Relaxed structures from a DFT study of these cases:
- diethylzinc adsorbed on a full inhibitor layer of butanethiol (bound by BuSH + OH* → C4H9S* + H2O; 3.3 per nm²) on amorphous HfO2 with 6.7 OH per nm²
- the reaction O-H* + ZnEt2 → O-ZnEt* + C2H6 (ZnEt2 = diethylzinc) at a full inhibitor layer of butanethiol (bound by BuSH + OH* → C4H9S* + H2O; 3.3 per nm²) on amorphous HfO2 with 6.7 OH per nm²
- the reaction [C4H9S]* + ZnEt2 → Et* + [C4H9S]ZnEt (ZnEt2 = diethylzinc) at a full inhibitor layer of butanethiol (bound by BuSH + OH* → C4H9S* + H2O; 3.3 per nm²) on amorphous HfO2 with 6.7 OH per nm²
- diethylzinc adsorbed on a full inhibitor layer of butanethiol (bound by BuSH + OH* → C4H9S* + H2O; 3.3 per nm²), less one molecule per cell, on amorphous HfO2 with 6.7 OH per nm²
- the reaction O-H* + ZnEt2 → O-ZnEt* + C2H6 (ZnEt2 = diethylzinc) at a full inhibitor layer of butanethiol (bound by BuSH + OH* → C4H9S* + H2O; 3.3 per nm²), less one molecule per cell, on amorphous HfO2 with 6.7 OH per nm²
- the reaction [C4H9S]* + ZnEt2 → Et* + [C4H9S]ZnEt (ZnEt2 = diethylzinc) at a full inhibitor layer of butanethiol (bound by BuSH + OH* → C4H9S* + H2O; 3.3 per nm²), less one molecule per cell, on amorphous HfO2 with 6.7 OH per nm²

They can include metastable forms and reference structures, such as a clean host or a free molecule. Learned potentials proposed many of the starting structures, and made any amorphous part.

A slab (C10H34Hf28O60S2), relaxed in r2SCAN+rVV10 with the first 49 atoms held:
134
Lattice="11.0452 0 0 -0.3012 10.8186 0 0 0 30" pbc="T T F"
H 3.936 6.808 6
O 4.147 7.473 6.655
H 0.503 1.544 7.021
H 2.618 3.776 7.005
O 1.034 0.885 7.479
O 1.971 3.436 7.627
H 6.892 8.544 7.691
O 1.544 9.102 7.87
O 9.528 8.735 8.066
Hf 3.057 7.979 8.209
H 4.377 10.627 8.22
O 2.018 6.307 8.3
O 4.565 9.685 8.312
O 6.901 8.257 8.61
Hf -0.088 9.996 8.559
O 10.165 4.413 8.75
Hf 2.333 1.742 8.914
O 4.261 1.958 8.916
Hf 1.026 4.792 8.981
H 6.879 6.044 8.958
O 9.872 0.572 9.287
O 6.962 5.309 9.578
O 7.571 2.533 9.751
Hf 8.725 8.243 9.782
O 1.72 0.124 9.932
Hf 5.617 9.168 10.042
O 1.548 3.061 10.13
Hf 8.717 4.309 10.109
O 3.958 7.954 10.117
Hf 5.618 2.347 10.356
O 9.403 6.454 10.389
O 10.53 9.066 10.431
O 5.564 0.263 10.567
Hf 8.797 1.012 10.78
O 7.66 9.826 10.836
O 0.983 5.385 10.872
O 5.046 4.194 10.951
O 6.887 7.56 10.973
O 9.74 2.813 11.216
Hf 6.206 5.764 11.69
O 1.466 8.172 11.661
Hf 0.733 10.249 11.7
Hf -0.152 6.857 11.828
Hf 0.517 3.438 11.92
O 7.726 4.499 11.956
O 4.279 2.079 12.061
O 6.846 1.814 12.203
Hf 3.387 7.977 12.179
O 5.192 9.052 12.168
O 9.969 0.185 12.258
O 1.007 1.497 12.357
O 4.188 6.152 12.363
O 10.285 5.042 12.611
O 2.806 10.197 12.58
Hf 5.116 0.309 12.685
Hf 7.383 8.739 12.732
Hf 4.043 3.959 12.805
O 9.389 8.109 12.821
O 2.059 4.127 13.162
O 6.809 6.876 13.392
O 6.669 10.462 13.522
Hf 7.396 3.168 13.593
O 5.797 4.402 13.599
O 0.431 9.9 13.717
O 0.386 6.851 13.937
Hf 10.785 1.07 13.994
O -0.024 3.153 14.216
O 2.995 8.095 14.245
O 8.851 1.789 14.29
O 3.828 2.791 14.561
Hf 10.29 5.143 14.602
O 4.433 0.15 14.65
O 8.285 4.732 14.813
Hf 10.153 8.587 14.774
Hf 2.231 10.077 14.754
O 7.841 8.685 14.929
O 6.476 1.924 15.032
O 1.561 1.195 15.074
Hf 1.93 3.346 15.093
Hf 7.889 0.237 15.152
Hf 7.469 6.607 15.192
H 5.15 5.921 15.298
O 9.573 10.511 15.343
O 3.285 5.229 15.406
Hf 1.956 6.805 15.422
O 9.473 6.818 15.65
O 0.813 5.003 15.849
O 0.92 8.608 15.838
Hf 4.69 1.717 15.999
O 5.712 6.136 16.078
O 2.987 2.915 16.914
H 6.378 3.589 17.048
O 5.43 3.433 17.104
S 3.1 10.518 17.226
O 2.941 6.937 17.253
S 6.811 0.447 17.42
Hf 4.091 5.063 17.373
H 1.186 0.569 17.509
H 2.624 2.851 17.81
H 2.966 7.714 17.82
H 5.581 9.092 17.823
H 7.354 9.083 17.928
H 0.996 8.891 18.104
C 1.903 0.115 18.197
C 6.448 9.618 18.226
H 5.728 7.071 18.476
H 10.019 10.271 18.517
C 1.012 9.69 18.848
H 2.185 0.858 18.949
O 2.935 4.468 18.873
H 6.403 5.512 18.874
C 5.461 6.088 18.881
H 10.021 7.833 19.09
C 10.63 9.895 19.347
H 2.842 4.941 19.701
H 1.655 9.364 19.674
C 6.372 9.719 19.742
H 5.178 0.444 19.866
C 10.037 8.595 19.875
H 4.237 9.634 19.891
H 6.529 8.71 20.142
H 7.2 10.337 20.106
H 10.604 10.667 20.124
H 9.016 8.729 20.235
C 4.989 6.246 20.328
C 5.051 10.26 20.271
H 4.072 6.846 20.385
H 10.631 8.198 20.702
H 4.77 5.277 20.786
H 5.718 6.739 20.983
C 5.016 10.294 21.792
H 6.111 0.112 22.189
H 5.156 9.292 22.207
H 4.065 10.679 22.162

A molecule (C6H14SZn), relaxed in r2SCAN+rVV10:
22
C6H14SZn
C 1.887 -2.667 0.014
C 1.002 -2.26 -1.156
C 0.514 -0.819 -1.046
C -0.39 -0.419 -2.2
S -0.911 1.343 -2.205
H 2.232 -3.697 -0.084
H 2.768 -2.025 0.08
H 1.348 -2.586 0.96
H 0.139 -2.931 -1.218
H 1.551 -2.379 -2.095
H -0.028 -0.697 -0.097
H 1.369 -0.137 -1.003
H -1.282 -1.047 -2.223
H 0.132 -0.561 -3.149
Zn -1.316 1.663 -0.121
C -0.945 3.246 2.298
C -1.669 2.018 1.737
H -1.232 4.161 1.776
H -1.172 3.395 3.358
H 0.139 3.154 2.211
H -1.387 1.122 2.301
H -2.751 2.122 1.864
